r2SCAN run on Cu3Nb2O8 (space group No. 2), molybdenum replacing niobium (Mo(Nb)), substituted fraction x = 1/4 (remark: not the ground state) finished: substitution energy = 2.38 eV
r2SCAN run on KICl2 (space group P63/mmc), Rb substituting for K, 1 in 8 finished: substitution energy = -0.03 eV
PBEsol run on ordered Hf1.5Zr0.5N (space group No. 12), fluorine replacing nitrogen (F(N)) (next to 4 Hf and 2 Zr), substituted fraction x = 1/12 finished: substitution energy = 0.58 eV
LDA run on SnSi6Ge7 (space group Cm), Bi substituting for Ge (site 7 of 7), 1 in 21 (remark: doubtful: it includes the strain energy of another functional's geometry) finished: substitution energy = 1.41 eV
PBEsol run on AlNbRu2 (space group No. 225), gallium replacing ruthenium (Ga(Ru)), substituted fraction x = 1/16 finished: substitution energy = 1.76 eV
SOGGA11 run on O4SrW (space group No. 15), silver replacing tungsten (Ag(W)), substituted fraction x = 1/4 (remark: doubtful: it includes the strain energy of another functional's geometry) finished: substitution energy = 13.97 eV
r2SCAN run on B2Nb2Ru (space group No. 128), gallium replacing boron (Ga(B)), substituted fraction x = 1/16 finished: substitution energy = 1.95 eV
SCAN+rVV10 run on pyrite-type SnO2 (space group Pa-3), Na substituting for Sn, 1 in 8 finished: substitution energy = 7.02 eV
r2SCAN run on Rb2ZrCl2I4 (space group C2/m), Nb substituting for Zr, 1 in 4 finished: substitution energy = 2.74 eV
r2SCAN+SOC run on As2BaP (space group No. 12), sulfur replacing phosphorus (S(P)), substituted fraction x = 1/8 (remark: doubtful: it includes the strain energy of another functional's geometry) finished: substitution energy = 0.86 eV
HSE06+D3(BJ) run on CuO3Si (space group No. 51), chlorine replacing oxygen (Cl(O)) (2-fold site), substituted fraction x = 1/18 (remark: not the ground state; doubtful: it includes the strain energy of another functional's geometry) finished: substitution energy = 4.88 eV
PBEsol run on Ba5Co5O14 (space group No. 164), fluorine replacing oxygen (F(O)) (site 1 of 3), substituted fraction x = 1/14 finished: substitution energy = -1.76 eV
r2SCAN+rVV10 run on TaIr (space group Pmma), Au substituting for Ir (site 1 of 2), 1 in 12 finished: substitution energy = 1.28 eV
r2SCAN+rVV10+SOC run on CoTe (space group No. 129), chlorine replacing tellurium (Cl(Te)), substituted fraction x = 1/16 (remark: doubtful: it includes the strain energy of another functional's geometry) finished: substitution energy = 0.21 eV
SevenNet-0 (machine-learned potential) run on CuRh2Zr (space group No. 225), nickel replacing copper (Ni(Cu)), substituted fraction x = 1/8 finished: substitution energy = 0.08 eV
MACE-MPA-0+D3(BJ) (machine-learned potential) run on CaCuF5 (space group No. 15), scandium replacing calcium (Sc(Ca)), substituted fraction x = 1/4 (remark: not the ground state) finished: substitution energy = -2.91 eV
HSE06 run on LaPd4Se2 (space group P42/mnm), Ba substituting for La, 1 in 4 finished: substitution energy = 1.07 eV
PET-OMat-S (machine-learned potential) run on Co2Y2Zn (space group No. 127), gallium replacing zinc (Ga(Zn)), substituted fraction x = 1/6 finished: substitution energy = -0.53 eV
HSE06 run on ZrAu2Ga (space group Fm-3m), Cu substituting for Au, 1 in 16 finished: substitution energy = 0.38 eV
rVV10 run on ordered WS0.25Te1.75 (space group No. 156), antimony replacing tellurium (Sb(Te)) (site 1 of 7), substituted fraction x = 1/28 (remark: doubtful) finished: substitution energy = 1.09 eV
HSE06 run on Ga2O3 (space group R3m), Sn substituting for Ga (5-fold site), 1 in 14 (remark: doubtful: it includes the strain energy of another functional's geometry) finished: substitution energy = 3.62 eV
r2SCAN+rVV10 run on AlCTaTi (space group No. 187), vanadium replacing titanium, substituted fraction x = 1/8 finished: substitution energy = 0.72 eV
HSE06 run on pyrite-type O2Zn, germanium replacing zinc (Ge(Zn)), substituted fraction x = 1/8 finished: substitution energy = 2.41 eV
HSE06 run on Pd3AuSn2Sb6 (space group R-3), Ag substituting for Pd, 1 in 6 finished: substitution energy = 1.74 eV